Simulation summary

According to r2SCAN+rVV10, a free-standing (0001) film of 6 cation layers cut from hexagonal (P-3m1) La2O3 (indexed on a 3.9 × 3.9 × 6.1 Å cell, 2×2 cell, bare) (remark: not checked against measurements) has a diagonal component of the surface stress tensor along the 7.86 Å cell edge (tension positive) of 3.01 N/m, a transverse surface stress (90° to the 7.86 Å cell axis, tensile > 0) of 3.00 N/m and an absolute shear surface stress along the 7.86 Å lattice vector of 0.01 N/m.